Calculated properties

DFT-r2SCAN predicts that 1T-ZrS₂ has a density of 3.59 g/cm³, an energy above competing phases of -62 meV/atom and a cohesive energy of 5.64 eV/atom. Experiment gives ZrS2 (P-3m1) a density of 3.87 g/cm³ (hexagonal) and a cohesive energy of 5.98 eV per atom (heats of formation).

DFT-r2SCAN predicts that the (121) surface of perovskite CaRhO3 (space group Pnma) has a surface energy of 1.43 J/m².

DFT-r2SCAN predicts that the (10-14) surface of InAl(BO3)2 (space group R-3) has a surface energy of 0.96 J/m².

DFT-r2SCAN gives β-Be(OH)₂(011) a surface energy of 0.63 J/m².

DD-RSH-CAM predicts that alpha-Li₃BO₃ has a theoretical excess of the least direct gap over the band gap by DD-RSH-CAM of 0.00 eV.

TASK gives the holmium cadmium sulfide Ho₂CdS₄ (space group No. 227) (remark: 4f levels left out) a theoretical excess of the least direct gap over the band gap in TASK of 0.00 eV.

r2SCAN with the coupling to phonons predicts that Ti₄GeN₃ (space group No. 194) has a Sommerfeld coefficient γ in r2SCAN, with any correction for spin-orbit coupling of 12.43 mJ/(mol K²).

the Boltzmann equation for a metal (on r2SCAN's electron-phonon coupling, with PBEsol's spin-orbit correction) predicts that the thorium nitride Th₄N (space group No. 221) has a mean free path of electrons at 300 K in r2SCAN, with any correction for spin-orbit coupling of 5.9 nm, a phonon-limited resistivity at 300 K of 27.64 μΩ cm, a resistivity at 300 K of a square wire 8 nm wide in r2SCAN, with any correction for spin-orbit coupling of 47.0 μΩ cm, a Drude lifetime of the electrons at 300 K in r2SCAN, with any correction for spin-orbit coupling of 9.3 fs, a ratio of the highest to the lowest resistivity by direction in r2SCAN, with any correction for spin-orbit coupling of 1.00 and a phonon-limited resistivity at 300 K along the best direction in r2SCAN, with any correction for spin-orbit coupling of 27.64 μΩ cm.

r2SCAN with independent particles and HSE06's gap predicts that YAlCO (space group No. 186) has a spread of the onset of absorption between polarisations of 0.23 eV, an electronic permittivity by independent particles of 6.27, a limiting solar efficiency of a film 500 nm thick of 2.0 % and an absorption coefficient at 589 nm of 0.00 per μm.

DFT-r2SCAN gives the (001) surface of SmNiSb2 (space group P4/nmm) (no spin) a work function of 4.71 eV.

DFT-r2SCAN gives the platinum indium phosphide Pt₈In₂P (space group No. 123) a density of 17.28 g/cm³, an energy above competing phases of 0 meV/atom, a cohesive energy of 5.36 eV/atom and a states at Fermi level of 0.45 per eV per atom.

DFT-r2SCAN predicts that the platinum arsenide PtAs (space group No. 36) (no spin) has an energy of formation of -0.25 eV per atom.

Boltzmann equation in r2SCAN, with Si's mass set to 72.6 predicts that Zn₂SnSiN₄ (space group No. 31) (temperature: 300, mass of: Si, mass: 72.6) has a mean lattice thermal conductivity at 300 K by the Boltzmann equation in r2SCAN, with one element's mass changed of 41.02 W/(m K), a lattice thermal conductivity in its best direction at 300 K by the Boltzmann equation in r2SCAN, with one element's mass changed of 45.12 W/(m K), a lattice thermal conductivity in its worst direction at 300 K by the Boltzmann equation in r2SCAN, with one element's mass changed of 35.44 W/(m K), a ratio of the best direction's lattice thermal conductivity to the worst's at 300 K by the Boltzmann equation in r2SCAN, with one element's mass changed of 1.27, a mean lattice thermal conductivity with one isotope of each element at 300 K by the Boltzmann equation in r2SCAN, with one element's mass changed of 43.45 W/(m K) and a mean width of the phonons, as a share of their frequency, at 300 K by the Boltzmann equation in r2SCAN, with one element's mass changed of 0.70 %.

AMSET without the carriers' screening of phonons (r2SCAN's bands fitted to HSE06's, with spin-orbit coupling) predicts that the strontium phosphide Sr₅P₈ (space group No. 12) has a mobility of holes at 600 K by AMSET of 6 cm²/(V s), a peak power factor with holes at 600 K by AMSET of 3.7 μW/(cm K²), a Seebeck coefficient with 10¹⁹ holes per cm³ at 600 K by AMSET of 404 μV/K, a peak figure of merit with holes at 600 K for an assumed lattice of 0.21, a mobility of holes at 600 K by AMSET along the second-best axis of 6 cm²/(V s) and a rate at which polar phonons scatter holes in the pure crystal at 600 K of 287.6 per ps.

DFT-r2SCAN gives calcio-olivine (Ca₂SiO₄) an energy of formation of -3.33 eV per atom. Experimentally, it has a formation enthalpy of -2315.2 kJ/mol, or -3.4279 eV/atom (γ (olivine), 298 K).

r2SCAN+rVV10 with independent particles and HSE06's gap, at 589 nm gives the copper zinc aluminum sulfide CuZn₂AlS₄ (space group No. 121) a birefringence at 589 nm, if that lies below the direct gap of 0.007 and a refractive index at 589 nm, if that lies below the direct gap of 2.42.